DD-r2SCAN gives an O monovacancy paired with Si on the Hf site (V_O–Si_Hf) in ordered Hf₀.₅Zr₀.₅O₂ (No. 7) (O site, 2 Hf + 1 Zr neighbours at a mean 2.11 Å, net moment 1 μB at charge -1 and 0 μB at charge -2) (remark: it has rearranged away from the named sites) a mass-weighted lattice relaxation ΔQ between the -1 and -2 charge states of 3.41 amu^½ Å and a ΔR_max between charge states -1 and -2 of 0.37 Å.
HISS predicts that Zn on Si's site next to Zn on Si's site in diamond cubic Si (Fd-3m) (net spin 2 μB at charge 0 and 1 μB at charge -1) (remark: the spin is unsure) has a mass-weighted lattice relaxation ΔQ between the 0 and -1 charge states of 1.15 amu^½ Å and a ΔR_max between charge states 0 and -1 of 0.06 Å.
HISS predicts that N on the O site (N_O) in monoclinic ZrO₂ (O site, CN = 3 (Zr), d_avg = 2.09 Å, M = 1 μB (q = +4), 0 μB (q = +3), metastable at q = +4) (remark: it has rearranged away from the named sites; one charge is never the lowest (negative U); the spin is unsure) has a mass-weighted lattice relaxation ΔQ between the +4 and +3 charge states of 2.22 amu^½ Å and a ΔR_max between charge states +4 and +3 of 0.16 Å.
HSE gives Co on In's site in bixbyite In2O3 (Ia-3) (on the In site with 6 O neighbours at a mean 2.18 Å, net spin 4 μB at charge 0 and 3 μB at charge -1) a mass-weighted lattice relaxation ΔQ between the 0 and -1 charge states of 1.54 amu^½ Å and a ΔR_max between charge states 0 and -1 of 0.16 Å.
HSE gives an O monovacancy paired with C on the O site (V_O–C_O) in beta-Ga₂O₃ (3-fold Ga-coordinated O site (mean distance 1.91 Å) and 4-fold Ga-coordinated O site (mean distance 2.01 Å), total magnetic moment 0 μB for q = 0 and 1 μB for q = -1) (remark: one charge is never the lowest (negative U)) a mass-weighted lattice relaxation ΔQ between the 0 and -1 charge states of 9.82 amu^½ Å and a ΔR_max between charge states 0 and -1 of 1.11 Å.
HSE predicts that interstitial Cu in alpha-Al2O3 (R-3c) (net spin 1 μB at charge 0 and 0 μB at charge -1, in a metastable form at charge -1) (remark: one charge is never the lowest (negative U)) has a mass-weighted lattice relaxation ΔQ between the 0 and -1 charge states of 4.51 amu^½ Å and a ΔR_max between charge states 0 and -1 of 0.43 Å.
HISS gives Zr on Y's site in cubic Y2O3 (Ia-3) (on the Y site with 6 O neighbours at a mean 2.28 Å, net spin 0 μB at charge +1 and 1 μB at charge 0, in a metastable form at charge +1) a mass-weighted lattice relaxation ΔQ between the +1 and 0 charge states of 1.80 amu^½ Å and a ΔR_max between charge states +1 and 0 of 0.14 Å.
HISS gives a C monovacancy paired with Al on the Si site (V_C–Al_Si) in 4H-SiC (No. 186) (hexagonal (h) Si site and quasicubic (k) C site, spin moment 0 μB (q = -1) and 1 μB (q = -2), metastable at q = -1) (remark: the spin is unsure) a mass-weighted lattice relaxation ΔQ between the -1 and -2 charge states of 2.04 amu^½ Å and a ΔR_max between charge states -1 and -2 of 0.24 Å.
HISS gives a substitutional Mg atom paired with a substitutional Ge atom (Mg_C–Ge_C) in C (No. 227) (overall spin moment 1 μB when the defect charge is +1, 0 μB when it is 0) (remark: it has rearranged away from the named sites) a mass-weighted lattice relaxation ΔQ between the +1 and 0 charge states of 0.95 amu^½ Å and a ΔR_max between charge states +1 and 0 of 0.14 Å.
HISS predicts that an O monovacancy paired with Lu on the Hf site (V_O–Lu_Hf) in monoclinic HfO₂ (at the O site with 3 Hf neighbors (average distance 2.08 Å), spin moment 0 μB in the -1 charge state and 1 μB in the -2 charge state) (remark: the pair isn't bound at some charges) has a mass-weighted lattice relaxation ΔQ between the -1 and -2 charge states of 2.10 amu^½ Å and a ΔR_max between charge states -1 and -2 of 0.12 Å.
HISS gives Re on Sn's site in rutile SnO2 (net spin 1 μB at charge +2 and 2 μB at charge +1) a mass-weighted lattice relaxation ΔQ between the +2 and +1 charge states of 1.50 amu^½ Å and a ΔR_max between charge states +2 and +1 of 0.09 Å.
HSE gives a Te interstitial (Teᵢ) in zincblende CdTe (overall spin moment 1 μB when the defect charge is +1, 0 μB when it is 0) a mass-weighted lattice relaxation ΔQ between the +1 and 0 charge states of 9.19 amu^½ Å and a ΔR_max between charge states +1 and 0 of 0.31 Å.
r²SCAN predicts that Sb on the Si site (Sb_Si) in sinoite (Si₂N₂O) (overall spin moment 0 μB when the defect charge is +1, 1 μB when it is 0) has a mass-weighted lattice relaxation ΔQ between the +1 and 0 charge states of 4.20 amu^½ Å and a ΔR_max between charge states +1 and 0 of 0.53 Å.
HISS gives Au on the Al site (Au_Al) in wurtzite AlN (No. 186) (overall spin moment 2 μB when the defect charge is +2, 3 μB when it is +1) a mass-weighted lattice relaxation ΔQ between the +2 and +1 charge states of 5.65 amu^½ Å and a ΔR_max between charge states +2 and +1 of 0.69 Å.
HSE predicts that B on the Be site (B_Be) in α-BeO (total spin moment of 0 μB in the -3 charge state and 1 μB in the -4 charge state, with a metastable structure in the -3 charge state) (remark: the same atoms are lower as another defect; an unsure charge correction) has a mass-weighted lattice relaxation ΔQ between the -3 and -4 charge states of 2.05 amu^½ Å and a ΔR_max between charge states -3 and -4 of 0.49 Å.
r²SCAN predicts that N on the O site (N_O) in anatase (TiO₂) (overall spin moment 0 μB when the defect charge is +5, 1 μB when it is +4) (remark: it has rearranged away from the named sites; one charge is never the lowest (negative U)) has a mass-weighted lattice relaxation ΔQ between the +5 and +4 charge states of 2.14 amu^½ Å and a ΔR_max between charge states +5 and +4 of 0.19 Å.